DFT results

[DFT-HSE06] Mg2Pd3Sn2 (R3m), neutral Mg-on-Pd antisite (site 1 of 3), 28-atom cell: density of states within about 0.4 eV of the Fermi level = 0.326 states/eV per atom
[DFT-PBEsol] Ti₄GaGe₇ (C2), Si substituting for Ge (site 1 of 5), 1 in 28: density of states within about 0.4 eV of the Fermi level = 0.288 states/eV per atom
[DFT-HSE06] Mg7In2Ga2 (C2/m), Cd substituting for In, 1 in 6: density of states within about 0.4 eV of the Fermi level = 0.309 states/eV per atom
[DFT-HSE06] Li₃SrNb₄O₁₂ (Im3̄), neutral O vacancy, 40-atom cell: density of states within about 0.4 eV of the Fermi level = 0.152 states/eV per atom
[r2SCAN+D3(BJ)] HfZr₆C₂N₅ (Imm2): density of states within about 0.4 eV of the Fermi level = 0.267 states/eV per atom
[rev-vdW-DF2] ZrPdTe₄ (P3̄m1), Ti substituting for Zr, 1 in 4: density of states within about 0.4 eV of the Fermi level = 0.519 states/eV per atom
[DFT-PBEsol] SnGePb₃Si₃ (Cm): density of states within about 0.4 eV of the Fermi level = 0.180 states/eV per atom
[rVV10] SnPtSe₄ (P3̄m1), neutral Se vacancy (site 1 of 4), 48-atom cell: density of states within about 0.4 eV of the Fermi level = 0.258 states/eV per atom
[optPBE-vdW] TaTiNb₅V₅ (P2/m): density of states within about 0.4 eV of the Fermi level = 1.573 states/eV per atom
[DFT-r2SCAN] HfFeIn5 (Pmmm): density of states within about 0.4 eV of the Fermi level = 0.469 states/eV per atom, largest spin moment on one atom = 2.469 μB
[DFT-HSE06] Zr₆RuTe₂ (P31m), neutral Te self-interstitial, 27-atom cell: density of states within about 0.4 eV of the Fermi level = 0.543 states/eV per atom
[DFT (LDA)] TaS2 (R-3m), Sb substituting for Ta, 1 in 8: density of states within about 0.4 eV of the Fermi level = 0.420 states/eV per atom
[DFT-r2SCAN] PdPt₆ (C2/m): density of states within about 0.4 eV of the Fermi level = 1.464 states/eV per atom
[DFT-HSE06] Co₄GaSe₈ (I4̄m2): density of states within about 0.4 eV of the Fermi level = 0.324 states/eV per atom
[HSE03] Cr3N (P312), neutral He interstitial, 24-atom cell: density of states within about 0.4 eV of the Fermi level = 0.572 states/eV per atom
[DFT-HSE06] MnAl (manganese aluminum) (Pm3̄m), Co substituting for Mn, 1 in 16: density of states within about 0.4 eV of the Fermi level = 0.312 states/eV per atom, spin polarisation near the Fermi level = -47.89 %, net spin moment of the cell = 55.86 μB, largest spin moment on one atom = 3.938 μB